{"formula": "orthorhombic Ni3CoSi8", "sg": "No. 65", "case": "[100], [001] shear strain component = +2.25%", "xc": "MACE-MPA-0 (machine-learned potential)", "energy relative to the unstrained cell [meV/atom]": 0.873, "shear stress [GPa]": 0.938}
{"formula": "tetragonal TiHfPb2O6", "sg": "No. 107", "case": "external pressure of 5 GPa", "xc": "GGA-PBEsol", "volume [Å³ per atom]": 12.7}
{"formula": "antiperovskite InSc3B", "xc": "DFT-LDA", "density of states within about 0.2 eV of the Fermi level [states/eV per atom]": 0.979}
{"formula": "tetragonal InAu2Zr2", "sg": "No. 127", "case": "at the lattice parameters of Zr2Ni2In", "xc": "GGA-PBEsol", "density of states within about 0.2 eV of the Fermi level [states/eV per atom]": 0.502}
{"formula": "orthorhombic ordered Ge0.5Si0.5O2", "sg": "No. 51", "xc": "PBE0@PBE", "theoretical band gap [eV]": 6.83}
{"formula": "Cr3Si-type OsNb3", "case": "-1% uniaxial deformation along [001]", "xc": "GGA-PBE", "density [g/cm³]": 11.41, "mean distance to the nearest neighbour [Å]": 2.646, "shortest distance from Os to its first shell of neighbours [Å]": 2.861, "longest distance from Os to its first shell of neighbours [Å]": 2.890, "mean transverse strain [%]": 0.238, "experiment": "unstrained OsNb3 (Pm-3n): density 11.59 g/cm³"}
{"formula": "TiVMoC2", "sg": "R3m", "xc": "GGA-PBE", "volume [Å³ per atom]": 11.2}
{"formula": "tetragonal SnNbSr2O6", "sg": "No. 123", "xc": "GGA-PBE", "volume [Å³ per atom]": 14.9}
{"formula": "tetragonal VW2HfO8", "sg": "No. 115", "xc": "HSE", "net moment [μB per atom]": 0.10}
{"formula": "trigonal SnSi5C6", "sg": "No. 156", "xc": "GFN1-xTB (tight binding)", "remark": "without LO-TO splitting", "top optical phonon [cm⁻¹]": 866}
{"formula": "tetragonal GaAuTe2", "sg": "No. 129", "xc": "r2SCAN+rVV10", "remark": "doubtful", "density of states within about 0.2 eV of the Fermi level [states/eV per atom]": 0.348}
{"formula": "HgBa2CuO4", "sg": "P4/mmm", "case": "+1.5% biaxial strain in the (001) plane", "xc": "DFT-LDA", "lattice constant a [Å]": 3.859, "lattice constant c [Å]": 9.307, "density [g/cm³]": 7.220, "mean distance to the nearest neighbour [Å]": 2.124, "shortest distance from O to its first shell of neighbours [Å]": 1.930, "longest distance from O to its first shell of neighbours [Å]": 1.956, "experiment": "unstrained HgBa2CuO4 (tetragonal Hg-1201, P4/mmm): a = 3.87, c = 9.51 Å"}
{"formula": "cubic SnOS", "sg": "No. 198", "xc": "GGA-PBE", "remark": "doubtful", "longitudinal speed of sound in a polycrystal [km/s]": 4.359, "transverse speed of sound in a polycrystal [km/s]": 1.456, "elastic Debye temperature [K]": 192.7}
{"formula": "α-SnO", "sg": "P4/nmm", "case": "+1.5% biaxial strain in the (001) plane, other dimensions held", "xc": "optB88-vdW", "lowest optical phonon at the zone centre (negative if imaginary) [cm⁻¹]": 91.55}
{"formula": "tetragonal WO3", "sg": "No. 113", "case": "+1.5% strain along [110], no Poisson relaxation", "xc": "r²SCAN", "lowest optical phonon at the zone centre (negative if imaginary) [cm⁻¹]": 33.53}
{"formula": "orthorhombic AlInAsP", "sg": "No. 25", "case": "-2% uniaxial deformation along [100]", "xc": "PBE0@PBE", "theoretical smallest direct gap [eV]": 2.161}